{"compound": "the reaction BH3* → BH2* + H* on Ru(0001) precovered with 5.9 Cl per nm²", "system": "1.02 nm² cell", "method": "rev-vdW-DF2", "remark": "not checked against measurements", "reaction energy with each species adsorbed separately [eV]": -0.27}